LaYO3 [P3m1], neutral O vacancy (4-fold site), 30-atom cell, from the pure elements; GGA-PBEsol; ΔE_f 6.70 eV
Ti₂WSi₆, (100) surface slab, ~8 Å thick ({001} of the parent tetragonal lattice), outermost Si replaced by Ge; r²SCAN; WF 4.84 eV
gallium phosphide (GaP), (110) face, 3.8 Å thick film; GGA-PBEsol; CBM depth below vacuum 3.82 eV; vs lab value: electron affinity = 3.45 eV (single crystal, (110) face, cleaved surface, approximate preliminary value, photoemission)
Na₂MnCl₄ (010) [Pbam], 17.6 Å thick film; GGA-PBEsol; ionization potential (IP) 5.16 eV
AuCuFe₂Bi₂ [P4̄m2]; SevenNet-l3i5 (machine-learned potential); enthalpy of formation 0.26 eV atom⁻¹
Pt₂NiCuAl₅ (112̄0) [P3m1], 6.1 Å thick film; GGA-PBEsol; calculated band-gap energy 0.00 eV
tungsten (W), (110) surface slab, slab thickness of about 13 Å; GGA-PBE; electronic DOS in a window of about ±0.2 eV centered on the Fermi energy 0.612 states/eV per atom
KNaSe [Pnma], (001) surface, 8.8 Å film; GGA-PBE; specific surface energy 0.30 J m-2
Bi₂InSbTe₆, atomically thin sheet; GGA-PBE (remark: doubtful); CBM depth below vacuum 4.70 eV
AgCuF4 [P21/c]; PET-MAD-S 1.6 (machine-learned potential); VRH shear modulus G 13.36 GPa; VRH Young's modulus 33.60 GPa; ν_H 0.258; longitudinal wave velocity of the polycrystalline aggregate 2.782 km/s; shear sound speed (polycrystalline) 1.589 km/s; θ_D from the mean sound velocity 223.9 K
ordered Mg₀.₅Hg₀.₅Te [P4̄m2]; r2SCAN+D3(BJ); calculated band-gap energy 1.05 eV
ordered TaAs₀.₅P₀.₅, (112̄0) surface slab, slab thickness of about 10 Å; vdW-DF-cx; WF 4.21 eV
Sr₂SbPSe₆, atomically thin sheet; HSE; ionization potential (IP) 6.68 eV
SbAsP₂ [P1], atomically thin sheet, 4-layer; r2SCAN+rVV10 (remark: doubtful); WF 3.81 eV
tantalum diselenide (TaSe₂) [P6₃/mmc], atomically thin sheet, 4-layer; optB86b-vdW; cleavage energy 0.43 J m-2
InW₃ [Fm3̄m]; GGA-PBE; volume 17.1 Å³ per atom
CuPt-ordered InGaAs2 [R3m], neutral In vacancy, 28-atom cell; WC (remark: doubtful: the moment doesn't fit the electron count, so bands are partly filled on this k-mesh); net spin magnetization integrated over the cell 0.770 μ_B; maximum site-projected spin moment 0.174 μ_B
CuO [P42/mmc], (101) surface, 5.1 Å film; RPBE; electronic DOS in a window of about ±0.2 eV centered on the Fermi energy 0.756 states/eV per atom
CoAgCu2 [P-6m2]; vdW-DF-C09; electronic DOS in a window of about ±0.2 eV centered on the Fermi energy 0.701 states/eV per atom; mean Fermi speed 4.271 10⁵ m/s; spin polarization near the Fermi level -52.40 %; maximum site-projected spin moment 1.585 μ_B
Ni₃In₂Bi₂ (001) [C2/m], 15.7 Å thick film; r2SCAN+SOC (remark: doubtful: it includes the strain energy of another functional's geometry); specific surface energy 0.55 J m-2
NbW₂MoSi₈ (010) [Cmmm], 7.9 Å thick film; GGA-PBEsol; average nearest-neighbor distance ⟨d_NN⟩ 2.524 Å; film thickness (nucleus to nucleus) 6.424 Å; minimum interatomic distance 2.494 Å
Ga6AlAs7 [Cm], neutral As vacancy (site 6 of 7), 42-atom cell, from the pure elements; GGA-PBEsol; ΔE_f 3.10 eV
silicon phosphide (SiP), neutral point defect Si_P (site 3 of 3) in a sheet, 36 atoms per supercell; HSE06@PBE (remark: doubtful); CBM depth below vacuum 4.71 eV
cubic dititanium carbide, neutral point defect Hᵢ, 24-atom cell, C-rich growth conditions; GGA-PBE (remark: doubtful: it includes the strain energy of another functional's geometry); ΔE_f -0.95 eV
SrGaAl [P-6m2]; PET-MAD-S 1.6 (machine-learned potential); volume 26.3 Å³ per atom
MnFeNi₂ [P4/mmm], point defect Cu_Ni, with 25% copper; LDA; electronic DOS in a window of about ±0.4 eV centered on the Fermi energy 1.070 states/eV per atom; spin polarization near the Fermi level -24.55 %; net spin magnetization integrated over the cell 13.83 μ_B; maximum site-projected spin moment 3.103 μ_B
Al₄N₃P [P3m1], neutral point defect Liᵢ, relative to the pure elements, supercell of 32 atoms; MACE-MPA-0 (machine-learned potential); ΔE_f 0.72 eV
W2C [Pbcn]; r2SCAN+SOC (remark: doubtful: it includes the strain energy of another functional's geometry); enthalpy of formation -0.02 eV atom⁻¹; vs lab value: W2C (phase not stated): formation enthalpy = -6.3 kcal/mol (298 K, combustion calorimetry)
NbWTe4 [Cm]; PBE+D3(BJ); average spacing between neighboring layers 6.674 Å
ordered Mg₂Si₀.₅Ge₀.₅ [P4/mmm]; PBE+D3 (remark: doubtful: it includes the strain energy of another functional's geometry); formation energy referenced to the Fm3̄m phases of Mg₂Ge and Mg₂Si 0.311 meV atom⁻¹
Th2CeO6 [Immm], neutral Th vacancy, 36-atom cell, from the pure elements; GGA-PBEsol; ΔE_f 18.45 eV
boron subphosphide (B₆P) [R3̄m], point defect Si_B (next to 5 B and 1 P), 1 out of 24; vdW-DF (remark: doubtful: it includes the strain energy of another functional's geometry); energy of substitution 3.87 eV